r²SCAN predicts that MgTeO4 (#14) (temperature: 300) has a largest eigenvalue of κ_lat (r2SCAN, phonon BTE, T = 300 K) of 25.26 W m-1 K-1, a lattice contribution to the thermal conductivity at 300 K (directional average, single isotope per element, r2SCAN + BTE) of 19.21 W m-1 K-1, a 4ph scattering rate Γ_4ph normalised by the total rate for heat-carrying modes at 300 K (BTE with r2SCAN force constants) of 3.3 %, a Λ_50 at 300 K (phonon BTE, r2SCAN) of 52.1 nm, an aa component of the lattice thermal conductivity tensor at 300 K (BTE with r2SCAN force constants) of 19.40 W m-1 K-1 and a r2SCAN lattice thermal conductivity κ_L in the b direction at 300 K from the phonon Boltzmann equation of 17.60 W m-1 K-1.

DD-r²SCANH with spin-orbit coupling predicts that HgZn2Te3 (#44) has a computed band gap E_g of 1.2 eV.

r²SCAN predicts that Y4Ni3Rh (#25) has a bulk modulus B of 85 GPa.

optB86b-vdW predicts that La2NBr2F (#72) has a theoretical density of 5.99 g/cm^3 and an energy above the lowest-energy combination of other phases of -69 meV/atom.

r²SCAN predicts that the Ni6Zn5Al (1 2 -2) surface (#10) (without spin polarization) has a specific surface energy of 1.9 J/m^2.

r²SCAN predicts that the SrCdF4 (1 0 1) surface (#88) has a specific surface energy of 0.7 J/m^2.

r²SCAN gives the NiAl2 (2 1 3) surface (#139) (without spin polarization) a workfunction of 4.3 eV.

Meep, on r²SCAN predicts that Sr2N (R-3m) has a polarization extinction ratio (PER) of the wire grid at 193 nm of 9.3 dB and an optical transmission through the wire-grid polarizer (WGP) at 193 nm of 31 %.

rev-vdW-DF2 gives Si2Te (Cmcm) a computed band gap E_g of 0.0 eV.

r²SCAN gives the Ce3ZrO8 (1 0 1) surface (#123) a specific surface energy of 1.0 J/m^2.

PBEsol predicts that perovskite BaHfS3 (temperature: 100) has a maximum directional κ_lat at T = 100 K from the phonon BTE with PBEsol force constants of 5.24 W m-1 K-1, a directionally averaged isotopically pure lattice thermal conductivity κ_lat at 100 K from the Boltzmann transport equation with the PBEsol functional of 4.97 W m-1 K-1, a relative contribution of four-phonon processes to the scattering of heat-carrying modes at 100 K, from the Boltzmann transport equation with the PBEsol functional of 2.8 %, a thermal-conductivity-weighted median phonon mean free path Λ_50 at 100 K (Boltzmann transport, PBEsol) of 35.0 nm, an a-axis lattice thermal conductivity at 100 K (BTE, PBEsol) of 5.17 W m-1 K-1 and a κ_L along b at 100 K (BTE, PBEsol) of 5.24 W m-1 K-1.

r²SCAN, for the best-conducting or the mean polarisation predicts that PtInGe (#216) (remark: above a zero of ε1 at 2.26 eV that is too damped to count) has a first plasmon energy E_p (best-conducting or mean polarisation) of 13.99 eV.

HSE06 gives In2TeSe (P-6m2) a computed band gap E_g of 0.7 eV.

PBEsol gives the YCo2B2C (1 0 1) surface (#139) (without spin polarization) a workfunction of 3.0 eV.

r²SCAN gives Pd2NbAl (P4/mmm) a total magnetic moment per atom of 0.0 μB/atom.

r²SCAN with the coupling to phonons gives Sc4MgZn5 (P4/mmm) (spin-orbit: if heavy) a γ (r2SCAN, with SOC correction if any) of 19.74 mJ/(mol K²).